Relaxed structures from a DFT study of Sn on Hf's site next to interstitial Cu in HfO2 (P21/c)

They can include metastable forms and reference structures, such as a clean host or a free molecule. Learned potentials proposed many of the starting structures, and made any amorphous part.

A periodic cell (CuHf47O96Sn, charge +2, net moment 1 μB), relaxed in HSE06:
145
Lattice="-4.2463 10.3485 -5.2284 4.2463 10.3485 5.2284 11.134 -5.1742 -5.2284" pbc="T T T"
Hf 7.715 7.609 -8.942
O 6.168 6.479 -7.964
Cu 8.975 5.162 -7.851
O 6.681 3.997 -7.665
O 6.695 9.094 -7.737
O 8.542 1.731 -7.054
O 8.484 6.806 -7.032
O 3.381 6.899 -7.037
Hf 5.079 2.795 -6.75
Hf 0.007 7.944 -6.801
Hf 5.097 7.985 -6.767
Hf 2.272 10.567 -6.375
Hf 7.34 0.219 -6.319
Hf 2.216 5.381 -6.322
Hf 7.334 10.566 -6.307
O 9.037 4.344 -6.109
Sn 7.153 5.368 -6.112
O 9.058 -0.864 -6.035
O 3.931 4.298 -6.003
O 9.039 9.438 -6.017
O -1.152 9.463 -6.031
O 3.965 9.507 -6.05
O 10.885 6.503 -5.362
O 0.678 11.659 -5.376
O 10.944 -3.837 -5.33
O 5.773 1.346 -5.347
O 10.907 1.319 -5.343
O 0.643 6.495 -5.346
O 5.692 6.519 -5.3
O 5.771 11.691 -5.343
O 10.897 11.674 -5.335
O 1.217 8.975 -5.179
O 6.215 3.849 -5.072
O 6.245 9.016 -5.109
O 8.084 0.887 -4.439
O 2.934 6.016 -4.411
O 8.054 6.048 -4.397
O 2.945 11.209 -4.438
O 8.088 11.226 -4.433
Hf -0.221 10.124 -4.286
O -2.132 11.176 -4.341
Hf 9.784 -0.199 -4.145
Hf 4.619 4.948 -4.079
Hf 9.822 4.988 -4.13
Hf 4.674 10.141 -4.138
Hf 9.792 10.128 -4.14
Hf 9.788 15.329 -4.127
Hf 6.91 2.375 -3.694
Hf 12.036 2.367 -3.697
Hf 1.806 7.526 -3.7
Hf 6.881 7.584 -3.653
Hf 12.035 7.555 -3.704
Hf 1.807 12.734 -3.696
Hf 6.899 12.723 -3.707
Hf 12.009 12.686 -3.711
O 8.634 3.477 -3.453
O 8.612 -1.696 -3.417
O 3.466 3.446 -3.382
O 3.509 8.621 -3.42
O 8.61 8.64 -3.402
O -1.627 8.7 -3.42
O -1.658 13.785 -3.388
O 3.502 13.811 -3.411
O 8.636 13.806 -3.411
O 0.208 11.582 -2.754
O 5.344 1.26 -2.737
O 10.459 1.261 -2.731
O 0.194 6.439 -2.725
O 5.316 6.427 -2.703
O 10.454 6.436 -2.739
O 5.328 11.606 -2.728
O 10.464 11.625 -2.733
O 5.332 16.778 -2.742
O 5.816 -1.25 -2.534
O 0.678 3.919 -2.5
O 5.793 3.913 -2.483
O 10.946 3.932 -2.516
O 0.704 9.079 -2.549
O 5.801 9.094 -2.485
O 10.93 9.105 -2.511
O 0.67 14.256 -2.491
O 5.814 14.268 -2.504
O 2.509 1.69 -1.772
O 7.671 1.728 -1.834
O 12.77 1.707 -1.813
O 2.517 6.874 -1.812
O 7.635 6.899 -1.794
O 12.772 6.894 -1.82
O 2.517 12.063 -1.813
O 7.635 12.061 -1.816
O 2.525 17.23 -1.824
Hf -0.898 2.805 -1.535
Hf 4.232 2.793 -1.524
Hf 9.384 2.818 -1.539
Hf -0.836 7.905 -1.526
Hf 4.233 7.969 -1.511
Hf 9.36 7.985 -1.521
Hf 4.244 13.149 -1.522
Hf -0.873 13.172 -1.515
Hf 1.336 0.179 -1.083
Hf 1.351 5.371 -1.082
Hf 6.461 5.386 -1.076
Hf 11.598 5.394 -1.087
Hf 1.346 10.562 -1.098
Hf 6.454 10.563 -1.075
Hf 1.342 15.743 -1.091
O 3.047 4.28 -0.781
O 8.184 4.298 -0.809
O 13.322 4.313 -0.795
O 3.037 9.462 -0.796
O 8.177 9.485 -0.801
O 3.048 14.644 -0.795
O 4.88 6.494 -0.098
O 10.022 6.51 -0.12
O 4.877 11.673 -0.106
O 5.357 3.826 0.126
O 10.507 3.849 0.104
O 0.225 3.854 0.109
O 0.196 9.007 0.084
O 5.354 9.013 0.123
O 10.498 9.028 0.097
O 0.237 14.193 0.107
O 5.366 14.177 0.115
O 0.248 19.365 0.153
O 2.074 6.035 0.807
O 7.201 6.037 0.804
O 12.335 6.061 0.794
O 2.06 11.214 0.793
O 7.199 11.227 0.808
O 2.093 16.431 0.794
Hf 3.79 4.95 1.099
Hf 8.928 4.962 1.074
Hf 3.784 10.13 1.091
Hf 8.919 10.138 1.078
Hf 3.804 15.303 1.075
Hf 6.018 7.537 1.525
Hf 11.145 7.557 1.514
Hf 6 12.703 1.541
O 2.611 8.63 1.821
O 7.74 8.629 1.799
O 2.612 13.815 1.811
O 4.448 6.421 2.511
O 4.443 11.591 2.512
O 4.928 9.086 2.75
Hf 3.346 7.973 3.71

A periodic cell (CuHf47O96Sn, charge +1), relaxed in HSE06:
145
Lattice="-4.2463 10.3485 -5.2284 4.2463 10.3485 5.2284 11.134 -5.1742 -5.2284" pbc="T T T"
Hf 7.719 7.59 -8.935
Cu 8.349 4.909 -8.363
O 6.101 6.54 -8.043
O 6.679 4.028 -7.679
O 6.68 9.117 -7.737
O 8.524 1.715 -7.068
O 8.456 6.834 -7.036
O 3.387 6.894 -7.042
Hf 5.092 2.812 -6.753
Hf -0.02 7.965 -6.768
Hf 5.115 7.973 -6.774
Hf 7.332 0.222 -6.315
Hf 2.213 5.393 -6.321
Hf 2.244 10.559 -6.339
Hf 7.334 10.567 -6.31
Sn 7.326 5.367 -6.085
O 9.046 -0.87 -6.032
O 3.927 4.296 -6.006
O 9.065 4.281 -6.01
O 9.031 9.44 -6.006
O -1.181 9.476 -6.025
O 3.941 9.482 -6.03
O 10.929 -3.85 -5.367
O 0.664 11.666 -5.355
O 10.898 11.655 -5.351
O 10.897 1.328 -5.349
O 5.765 1.351 -5.346
O 0.64 6.5 -5.341
O 5.774 6.495 -5.337
O 10.887 6.49 -5.343
O 5.772 11.684 -5.341
O 6.248 3.855 -5.087
O 1.161 9.002 -5.135
O 6.24 9.012 -5.109
O -2.091 11.305 -4.472
O 8.086 0.902 -4.447
O 2.955 6.05 -4.428
O 2.954 11.219 -4.432
O 8.089 11.232 -4.431
O 8.108 6.062 -4.338
Hf -0.327 10.141 -4.199
Hf 9.782 -0.198 -4.144
Hf 4.642 4.959 -4.109
Hf 9.85 4.952 -4.109
Hf 4.669 10.134 -4.142
Hf 9.788 10.119 -4.144
Hf 9.773 15.351 -4.143
Hf 6.91 2.375 -3.687
Hf 12.037 2.361 -3.699
Hf 1.782 7.537 -3.696
Hf 6.888 7.581 -3.66
Hf 12.03 7.551 -3.703
Hf 12.029 12.623 -3.742
Hf 1.79 12.727 -3.696
Hf 6.904 12.726 -3.705
O -1.567 8.56 -3.48
O 8.581 -1.665 -3.405
O 3.479 3.466 -3.397
O 8.624 3.475 -3.405
O 3.492 8.634 -3.407
O 8.605 8.649 -3.389
O -1.675 13.817 -3.371
O 3.497 13.81 -3.413
O 8.636 13.818 -3.406
O 5.339 1.26 -2.732
O 10.455 1.269 -2.731
O 0.202 6.421 -2.727
O 5.32 6.434 -2.723
O 10.461 6.436 -2.719
O 0.209 11.597 -2.736
O 5.338 11.606 -2.733
O 10.455 11.622 -2.739
O 5.322 16.782 -2.728
O 5.795 -1.253 -2.508
O 0.681 3.911 -2.504
O 5.796 3.92 -2.486
O 10.947 3.923 -2.5
O 0.688 9.089 -2.511
O 5.8 9.095 -2.491
O 10.929 9.103 -2.505
O 0.66 14.243 -2.497
O 5.814 14.271 -2.504
O 2.53 1.69 -1.835
O 7.659 1.713 -1.82
O 12.776 1.701 -1.814
O 2.519 6.871 -1.816
O 7.625 6.912 -1.779
O 12.774 6.889 -1.818
O 2.525 12.054 -1.817
O 7.645 12.069 -1.814
O 2.508 17.229 -1.81
Hf -0.901 2.807 -1.536
Hf 4.236 2.797 -1.526
Hf 9.369 2.81 -1.525
Hf -0.873 7.948 -1.523
Hf 4.229 7.972 -1.516
Hf 9.357 7.984 -1.514
Hf -0.922 13.128 -1.522
Hf 4.243 13.145 -1.533
Hf 1.342 0.215 -1.123
Hf 1.336 5.379 -1.088
Hf 6.459 5.39 -1.075
Hf 11.586 5.399 -1.085
Hf 1.337 10.565 -1.09
Hf 6.459 10.566 -1.084
Hf 1.332 15.708 -1.11
O 3.035 4.27 -0.781
O 8.178 4.301 -0.796
O 13.31 4.31 -0.8
O 3.041 9.464 -0.793
O 8.177 9.486 -0.795
O 3.055 14.636 -0.807
O 4.879 6.497 -0.108
O 10.006 6.513 -0.111
O 4.885 11.676 -0.117
O 5.356 3.834 0.122
O 10.499 3.849 0.111
O 0.213 3.852 0.106
O 0.241 9.005 0.11
O 5.36 9.015 0.118
O 10.488 9.031 0.11
O 0.225 14.175 0.104
O 5.371 14.187 0.109
O 0.245 19.347 0.143
O 2.073 6.041 0.796
O 7.194 6.038 0.813
O 12.312 6.067 0.788
O 2.069 11.221 0.798
O 7.204 11.232 0.793
O 2.072 16.354 0.787
Hf 3.781 4.942 1.097
Hf 8.923 4.964 1.085
Hf 3.787 10.129 1.085
Hf 8.913 10.14 1.087
Hf 3.811 15.293 1.078
Hf 6.013 7.538 1.527
Hf 11.134 7.565 1.531
Hf 6.014 12.715 1.521
O 2.613 8.631 1.823
O 7.728 8.637 1.813
O 2.614 13.807 1.809
O 4.444 6.416 2.5
O 4.452 11.6 2.489
O 4.923 9.087 2.737
Hf 3.348 7.975 3.707

A periodic cell (CuHf47O96Sn, charge -1), relaxed in HSE06:
145
Lattice="-4.2463 10.3485 -5.2284 4.2463 10.3485 5.2284 11.134 -5.1742 -5.2284" pbc="T T T"
Hf 7.768 7.565 -8.923
O 6.225 6.374 -7.944
O 6.687 3.891 -7.726
O 6.876 8.906 -7.541
O 8.538 1.705 -7.065
O 8.6 6.796 -7.073
O 3.366 6.869 -7.004
Hf 5.085 2.808 -6.762
Hf 5.152 7.923 -6.786
Hf -0.02 7.976 -6.76
Hf 7.281 0.246 -6.359
Hf 2.199 5.384 -6.317
Hf 7.362 5.375 -6.322
Hf 7.371 10.544 -6.296
Hf 2.121 10.565 -6.285
O 9.016 -0.892 -6.192
O 3.923 4.303 -6.028
O 9.053 4.265 -5.997
O 3.893 9.45 -6.04
O 9.092 9.441 -5.999
O -1.186 9.492 -6.037
O 5.622 1.34 -5.381
O 10.859 -3.88 -5.342
O 0.642 6.515 -5.345
O 5.78 6.491 -5.346
O 10.903 6.514 -5.337
O 0.608 11.696 -5.334
O 5.722 11.686 -5.26
O 10.916 11.674 -5.332
O 6.238 3.849 -5.114
O 1.107 9.031 -5.113
O 6.2 9.028 -5.063
O 7.877 0.948 -4.536
Sn 9.755 -0.253 -4.363
O 2.941 6.034 -4.418
O 8.089 6.064 -4.436
O -2.177 11.222 -4.437
O 2.924 11.204 -4.425
O 8.09 11.225 -4.434
Hf 4.664 4.974 -4.145
Hf 9.81 4.968 -4.129
Hf -0.476 10.143 -4.131
Hf 4.669 10.142 -4.105
Hf 9.81 10.12 -4.147
Hf 9.798 15.288 -4.146
Hf 6.866 2.421 -3.707
Hf 12.061 2.357 -3.686
Hf 1.769 7.543 -3.703
Hf 12.032 7.549 -3.709
Hf 6.896 7.552 -3.703
Hf 1.776 12.725 -3.692
Hf 6.883 12.711 -3.692
Hf 12.034 12.715 -3.702
O 8.657 -1.97 -3.457
O 3.502 3.45 -3.432
O 8.619 3.471 -3.38
O -1.637 8.643 -3.425
O 3.481 8.637 -3.421
O 8.592 8.656 -3.404
O -1.612 13.794 -3.426
O 3.5 13.797 -3.425
O 8.611 13.784 -3.424
O 0.207 6.428 -2.756
O 5.322 1.264 -2.716
O 5.32 6.447 -2.737
O 10.442 6.468 -2.731
O 0.218 11.593 -2.726
O 5.304 11.595 -2.695
O 10.448 11.605 -2.737
O 5.3 16.769 -2.716
O 0.696 3.93 -2.561
O 5.805 -1.25 -2.501
O 10.618 1.465 -2.46
O 5.782 3.951 -2.492
O 10.942 4 -2.499
O 0.68 9.089 -2.496
O 5.791 9.097 -2.479
O 10.909 9.088 -2.528
O 0.689 14.26 -2.496
O 5.805 14.261 -2.51
Cu 8.897 0.308 -2.172
O 12.929 1.606 -1.848
O 2.506 1.732 -1.812
O 7.598 1.781 -1.757
O 2.533 6.886 -1.838
O 7.628 6.897 -1.811
O 12.783 6.875 -1.827
O 2.514 12.07 -1.802
O 7.611 12.061 -1.817
O 2.51 17.258 -1.796
Hf -0.858 2.778 -1.57
Hf 4.221 2.818 -1.529
Hf 9.403 2.89 -1.482
Hf -0.881 7.985 -1.531
Hf 4.229 7.976 -1.529
Hf 9.356 7.974 -1.53
Hf -0.887 13.134 -1.535
Hf 4.235 13.147 -1.526
Hf 1.332 0.222 -1.078
Hf 1.35 5.389 -1.107
Hf 6.446 5.407 -1.078
Hf 11.607 5.409 -1.085
Hf 1.331 10.557 -1.076
Hf 6.453 10.557 -1.07
Hf 1.34 15.734 -1.087
O 3.095 4.334 -0.821
O 13.302 4.271 -0.806
O 8.171 4.36 -0.787
O 3.052 9.475 -0.802
O 8.16 9.462 -0.794
O 3.072 14.672 -0.831
O -0.108 6.608 -0.183
O 4.889 6.518 -0.114
O 10.008 6.502 -0.117
O 4.88 11.682 -0.102
O 0.357 3.745 -0.024
O 5.379 3.843 0.121
O 10.488 3.846 0.117
O 5.358 9.019 0.121
O 10.486 9.014 0.1
O 0.249 9.061 0.138
O 0.27 14.193 0.114
O 5.37 14.182 0.092
O 0.252 19.359 0.116
O 2.1 6.037 0.788
O 12.287 5.964 0.82
O 7.19 6.053 0.821
O 2.079 11.216 0.801
O 7.183 11.202 0.817
O 2.085 16.388 0.8
Hf 3.8 4.959 1.093
Hf 8.912 4.974 1.095
Hf 3.794 10.134 1.088
Hf 8.928 10.14 1.074
Hf 3.801 15.305 1.074
Hf 11.145 7.523 1.535
Hf 6.022 7.56 1.532
Hf 6.024 12.724 1.518
O 2.624 8.638 1.817
O 7.744 8.634 1.813
O 2.645 13.769 1.757
O 4.483 6.423 2.495
O 4.455 11.602 2.5
O 4.939 9.1 2.727
Hf 3.377 7.965 3.703

A periodic cell (CuHf47O96Sn, charge +2, net moment 1 μB), relaxed in DD-r2SCAN (22% exact exchange):
145
Lattice="-4.2408 10.328 -5.2028 4.2408 10.328 5.2028 11.0645 -5.164 -5.2028" pbc="T T T"
Hf 7.65 7.595 -8.898
O 6.112 6.459 -7.911
Cu 8.906 5.15 -7.812
O 6.644 9.076 -7.7
O 6.637 3.991 -7.63
O 8.465 1.745 -7
O 8.417 6.792 -6.989
O 3.327 6.909 -6.98
Hf -0.014 7.926 -6.766
Hf 5.036 2.789 -6.715
Hf 5.051 7.967 -6.728
Hf 7.282 0.216 -6.286
Hf 2.182 5.368 -6.289
Hf 2.24 10.545 -6.344
Hf 7.275 10.543 -6.274
O 8.975 4.346 -6.081
Sn 7.096 5.36 -6.082
O 9.008 -0.842 -6.019
O 3.908 4.315 -5.992
O 8.985 9.434 -6.001
O -1.155 9.462 -6.017
O 3.942 9.512 -6.038
O 10.864 -3.827 -5.296
O 5.722 1.347 -5.314
O 10.829 1.32 -5.308
O 0.615 6.487 -5.314
O 5.643 6.509 -5.268
O 10.807 6.493 -5.33
O 0.654 11.642 -5.346
O 5.719 11.67 -5.308
O 10.819 11.653 -5.302
O 1.198 8.957 -5.157
O 6.173 3.842 -5.051
O 6.202 8.996 -5.086
O 8.014 0.864 -4.395
O 2.887 5.982 -4.367
O 7.987 6.021 -4.361
O 2.899 11.165 -4.395
O 8.019 11.185 -4.391
Hf -0.233 10.107 -4.265
O -2.144 11.145 -4.316
Hf 9.724 -0.196 -4.121
Hf 4.584 4.942 -4.057
Hf 9.759 4.981 -4.107
Hf 4.638 10.126 -4.114
Hf 9.731 10.112 -4.116
Hf 9.728 15.301 -4.104
Hf 6.861 2.375 -3.675
Hf 11.962 2.367 -3.677
Hf 1.782 7.515 -3.682
Hf 11.96 7.544 -3.685
Hf 1.782 12.713 -3.678
Hf 6.851 12.703 -3.686
Hf 11.934 12.668 -3.688
Hf 6.834 7.572 -3.634
O 8.575 -1.716 -3.416
O 3.453 3.418 -3.385
O 8.592 3.452 -3.448
O 3.494 8.584 -3.422
O 8.569 8.604 -3.399
O -1.628 8.682 -3.406
O -1.652 13.742 -3.386
O 3.487 13.763 -3.412
O 8.598 13.759 -3.409
O 5.301 1.257 -2.719
O 10.39 1.256 -2.709
O 0.175 6.426 -2.706
O 5.274 6.413 -2.683
O 10.386 6.423 -2.718
O 0.187 11.557 -2.736
O 5.285 11.582 -2.707
O 10.396 11.601 -2.711
O 5.291 16.742 -2.722
O 5.784 -1.244 -2.524
O 0.671 3.914 -2.491
O 5.761 3.909 -2.474
O 10.889 3.927 -2.506
O 0.694 9.064 -2.538
O 5.768 9.081 -2.476
O 10.874 9.09 -2.501
O 0.662 14.23 -2.482
O 5.781 14.242 -2.495
O 7.61 1.748 -1.804
O 12.687 1.723 -1.785
O 2.481 6.884 -1.783
O 7.576 6.906 -1.765
O 12.687 6.901 -1.791
O 2.481 12.061 -1.785
O 7.575 12.061 -1.786
O 2.491 17.216 -1.797
O 2.477 1.707 -1.749
Hf -0.899 2.797 -1.524
Hf 4.206 2.786 -1.516
Hf 9.332 2.81 -1.527
Hf -0.841 7.89 -1.513
Hf 4.207 7.951 -1.501
Hf 9.309 7.966 -1.511
Hf -0.875 13.142 -1.508
Hf 4.217 13.121 -1.512
Hf 1.323 0.179 -1.078
Hf 1.336 5.36 -1.076
Hf 6.423 5.373 -1.069
Hf 11.534 5.381 -1.081
Hf 1.332 10.539 -1.091
Hf 6.416 10.54 -1.068
Hf 1.327 15.71 -1.084
O 3.042 4.295 -0.796
O 8.154 4.312 -0.82
O 13.266 4.324 -0.807
O 3.033 9.465 -0.809
O 8.148 9.489 -0.814
O 3.042 14.636 -0.807
O 4.847 6.485 -0.091
O 9.965 6.499 -0.113
O 4.844 11.653 -0.098
O 0.228 3.845 0.105
O 5.335 3.819 0.122
O 10.46 3.84 0.101
O 0.199 8.99 0.081
O 5.332 8.996 0.119
O 10.451 9.008 0.094
O 5.344 14.15 0.111
O 0.239 14.165 0.103
O 0.251 19.326 0.148
O 2.049 6.005 0.822
O 7.152 6.006 0.82
O 12.26 6.028 0.812
O 2.035 11.173 0.809
O 7.149 11.185 0.824
O 2.071 16.385 0.808
Hf 3.773 4.945 1.095
Hf 8.886 4.956 1.072
Hf 3.768 10.115 1.088
Hf 8.878 10.123 1.074
Hf 3.787 15.278 1.073
Hf 5.989 7.527 1.519
Hf 11.092 7.545 1.508
Hf 5.972 12.683 1.533
O 2.614 8.594 1.796
O 7.72 8.593 1.773
O 2.615 13.77 1.788
O 4.425 6.407 2.505
O 4.42 11.568 2.508
O 4.916 9.071 2.731
Hf 3.34 7.954 3.694

A periodic cell (CuHf47O96Sn, charge +1), relaxed in DD-r2SCAN (22% exact exchange):
145
Lattice="-4.2408 10.328 -5.2028 4.2408 10.328 5.2028 11.0645 -5.164 -5.2028" pbc="T T T"
Hf 7.659 7.576 -8.888
Cu 8.309 4.889 -8.289
O 6.056 6.508 -7.977
O 6.632 9.098 -7.701
O 6.634 4.009 -7.648
O 8.449 1.734 -7.015
O 8.388 6.839 -6.982
O 3.335 6.904 -6.986
Hf 5.051 2.804 -6.718
Hf -0.037 7.947 -6.734
Hf 5.07 7.958 -6.735
Hf 7.277 0.218 -6.283
Hf 2.182 5.381 -6.289
Hf 2.213 10.539 -6.309
Hf 7.278 10.544 -6.278
Sn 7.26 5.366 -6.061
O 9.001 -0.846 -6.019
O 3.907 4.312 -5.995
O 9.006 4.298 -6.004
O 8.985 9.444 -5.993
O -1.177 9.479 -6.014
O 3.922 9.489 -6.019
O 10.854 -3.839 -5.327
O 10.821 1.33 -5.316
O 5.717 1.353 -5.312
O 0.614 6.492 -5.309
O 5.721 6.488 -5.301
O 10.812 6.482 -5.311
O 0.643 11.649 -5.325
O 10.822 11.638 -5.318
O 5.722 11.665 -5.308
O 6.21 3.851 -5.068
O 1.148 8.985 -5.115
O 6.202 8.994 -5.086
O 8.019 0.879 -4.404
O 2.91 6.017 -4.385
O 2.912 11.177 -4.39
O 8.022 11.19 -4.389
O -2.102 11.268 -4.436
O 8.037 6.032 -4.305
Hf -0.334 10.125 -4.179
Hf 9.726 -0.194 -4.121
Hf 9.786 4.949 -4.092
Hf 4.609 4.954 -4.087
Hf 4.636 10.12 -4.119
Hf 9.73 10.104 -4.122
Hf 9.717 15.319 -4.119
Hf 6.864 2.377 -3.67
Hf 11.965 2.363 -3.681
Hf 1.761 7.528 -3.678
Hf 11.958 7.541 -3.684
Hf 11.955 12.606 -3.719
Hf 1.769 12.707 -3.678
Hf 6.858 12.705 -3.685
Hf 6.841 7.57 -3.641
O -1.558 8.53 -3.479
O 8.549 -1.687 -3.406
O 3.468 3.438 -3.4
O 8.587 3.449 -3.408
O 3.48 8.597 -3.41
O 8.568 8.61 -3.39
O -1.663 13.774 -3.371
O 3.486 13.763 -3.415
O 8.598 13.77 -3.406
O 5.299 1.258 -2.714
O 10.39 1.265 -2.711
O 0.186 6.409 -2.707
O 5.28 6.421 -2.701
O 10.395 6.422 -2.701
O 0.194 11.575 -2.718
O 5.297 11.583 -2.712
O 10.389 11.595 -2.718
O 5.283 16.748 -2.709
O 5.768 -1.246 -2.501
O 0.677 3.908 -2.495
O 5.767 3.916 -2.479
O 10.892 3.919 -2.493
O 0.683 9.076 -2.503
O 5.77 9.081 -2.482
O 10.876 9.087 -2.496
O 0.657 14.22 -2.489
O 5.784 14.247 -2.495
O 2.497 1.71 -1.807
O 7.601 1.735 -1.792
O 12.694 1.72 -1.786
O 2.486 6.882 -1.787
O 7.569 6.919 -1.751
O 12.692 6.897 -1.789
O 2.492 12.054 -1.788
O 7.587 12.068 -1.784
O 2.476 17.218 -1.781
Hf -0.898 2.799 -1.525
Hf 4.212 2.79 -1.518
Hf 9.321 2.803 -1.516
Hf -0.873 7.933 -1.515
Hf 4.205 7.955 -1.507
Hf 9.309 7.966 -1.506
Hf -0.919 13.102 -1.514
Hf 4.219 13.118 -1.523
Hf 1.331 0.213 -1.114
Hf 1.324 5.368 -1.081
Hf 6.423 5.378 -1.069
Hf 11.526 5.385 -1.079
Hf 1.325 10.544 -1.084
Hf 6.423 10.543 -1.077
Hf 1.321 15.677 -1.102
O 3.033 4.286 -0.795
O 8.151 4.316 -0.81
O 13.258 4.322 -0.811
O 3.038 9.468 -0.807
O 8.151 9.49 -0.81
O 3.053 14.631 -0.82
O 4.849 6.489 -0.1
O 9.953 6.503 -0.104
O 4.854 11.657 -0.109
O 0.221 3.842 0.104
O 5.337 3.827 0.117
O 10.455 3.84 0.107
O 0.241 8.989 0.103
O 5.341 8.997 0.114
O 10.445 9.012 0.106
O 0.231 14.148 0.1
O 5.351 14.159 0.105
O 0.255 19.312 0.138
O 2.05 6.012 0.811
O 7.148 6.007 0.829
O 12.243 6.033 0.807
O 2.046 11.18 0.813
O 7.156 11.189 0.81
O 2.048 16.304 0.804
Hf 3.768 4.939 1.092
Hf 8.884 4.959 1.082
Hf 3.773 10.115 1.081
Hf 8.875 10.125 1.083
Hf 3.796 15.269 1.075
Hf 5.987 7.529 1.521
Hf 11.085 7.553 1.524
Hf 5.988 12.694 1.515
O 2.619 8.596 1.797
O 7.712 8.6 1.786
O 2.622 13.76 1.784
O 4.423 6.405 2.495
O 4.43 11.577 2.487
O 4.913 9.073 2.719
Hf 3.345 7.958 3.69

A periodic cell (CuHf47O96Sn, charge -1), relaxed in DD-r2SCAN (22% exact exchange):
145
Lattice="-4.2408 10.328 -5.2028 4.2408 10.328 5.2028 11.0645 -5.164 -5.2028" pbc="T T T"
Hf 7.703 7.551 -8.878
O 6.169 6.356 -7.899
O 6.638 3.884 -7.694
O 6.831 8.887 -7.506
O 8.46 1.721 -7.016
O 8.53 6.795 -7.022
O 3.315 6.883 -6.954
Hf 5.107 7.909 -6.756
Hf 5.041 2.801 -6.731
Hf -0.036 7.956 -6.726
Hf 7.221 0.244 -6.332
Hf 2.169 5.373 -6.288
Hf 7.305 5.36 -6.291
Hf 2.092 10.541 -6.255
Hf 7.318 10.521 -6.267
O 8.971 -0.863 -6.171
O 3.902 4.319 -6.019
O 9.003 4.272 -5.983
O 3.863 9.442 -6.02
O 9.044 9.439 -5.986
O -1.181 9.494 -6.027
O 5.571 1.343 -5.351
O 10.788 -3.868 -5.311
O 0.617 6.503 -5.313
O 5.729 6.485 -5.318
O 10.829 6.5 -5.305
O 0.586 11.674 -5.303
O 10.845 11.652 -5.302
O 5.669 11.663 -5.233
O 6.198 3.841 -5.094
O 1.092 9.009 -5.091
O 6.16 9.011 -5.045
O 7.805 0.923 -4.504
O 2.9 6.003 -4.379
O 8.022 6.032 -4.395
O -2.19 11.18 -4.4
O 2.885 11.164 -4.387
O 8.023 11.182 -4.395
Sn 9.678 -0.256 -4.339
Hf 4.631 4.968 -4.125
Hf 9.752 4.96 -4.109
Hf -0.483 10.125 -4.11
Hf 4.634 10.122 -4.083
Hf 9.752 10.103 -4.128
Hf 9.738 15.261 -4.125
Hf 6.82 2.417 -3.69
Hf 11.989 2.357 -3.666
Hf 1.747 7.531 -3.684
Hf 6.848 7.541 -3.686
Hf 11.961 7.537 -3.69
Hf 1.756 12.703 -3.674
Hf 6.836 12.688 -3.675
Hf 11.964 12.693 -3.686
O 8.632 -2.007 -3.479
O 3.489 3.424 -3.432
O 8.58 3.444 -3.38
O -1.623 8.604 -3.425
O 3.466 8.599 -3.418
O 8.554 8.619 -3.404
O -1.6 13.747 -3.426
O 3.488 13.749 -3.425
O 8.574 13.733 -3.427
O 5.282 1.26 -2.698
O 0.191 6.412 -2.733
O 5.279 6.431 -2.719
O 10.377 6.452 -2.713
O 0.206 11.567 -2.708
O 5.264 11.568 -2.677
O 10.38 11.581 -2.721
O 5.262 16.733 -2.697
O 5.779 -1.246 -2.495
O 0.69 3.922 -2.544
O 5.754 3.944 -2.484
O 10.889 3.996 -2.493
O 0.675 9.072 -2.487
O 5.761 9.08 -2.472
O 10.855 9.071 -2.52
O 0.685 14.234 -2.489
O 5.775 14.236 -2.502
O 10.566 1.471 -2.441
Cu 8.853 0.316 -2.168
O 12.857 1.619 -1.82
O 2.476 1.749 -1.786
O 2.499 6.891 -1.809
O 7.57 6.904 -1.784
O 12.699 6.886 -1.795
O 2.483 12.066 -1.775
O 7.552 12.059 -1.79
O 2.48 17.244 -1.769
O 7.552 1.783 -1.739
Hf -0.859 2.77 -1.556
Hf 4.197 2.81 -1.52
Hf 9.352 2.881 -1.474
Hf -0.88 7.963 -1.52
Hf 4.205 7.956 -1.519
Hf 9.306 7.954 -1.522
Hf -0.884 13.104 -1.528
Hf 4.212 13.118 -1.516
Hf 1.323 0.218 -1.073
Hf 1.334 5.376 -1.096
Hf 6.41 5.393 -1.074
Hf 11.545 5.393 -1.079
Hf 1.321 10.533 -1.071
Hf 6.417 10.533 -1.065
Hf 1.331 15.7 -1.083
O 3.085 4.342 -0.832
O 13.251 4.285 -0.821
O 8.142 4.371 -0.8
O 3.051 9.478 -0.815
O 8.133 9.465 -0.808
O 3.07 14.662 -0.842
O -0.128 6.587 -0.168
O 4.859 6.505 -0.108
O 9.952 6.491 -0.111
O 4.852 11.662 -0.096
O 0.339 3.748 -0.01
O 5.357 3.833 0.115
O 10.443 3.835 0.111
O 0.254 9.037 0.131
O 5.339 8.998 0.115
O 10.441 8.994 0.093
O 0.276 14.16 0.108
O 5.351 14.153 0.09
O 0.258 19.32 0.11
O 12.208 5.92 0.838
O 2.077 6.008 0.801
O 7.143 6.019 0.837
O 2.057 11.174 0.817
O 7.137 11.159 0.832
O 2.064 16.334 0.815
Hf 3.785 4.952 1.088
Hf 8.874 4.966 1.091
Hf 3.782 10.118 1.085
Hf 8.89 10.123 1.07
Hf 3.787 15.277 1.072
Hf 5.998 7.547 1.524
Hf 11.096 7.511 1.523
Hf 5.998 12.702 1.511
O 2.649 13.723 1.736
O 2.634 8.603 1.791
O 7.729 8.594 1.785
O 4.465 6.408 2.487
O 4.434 11.577 2.494
O 4.934 9.086 2.708
Hf 3.378 7.948 3.685
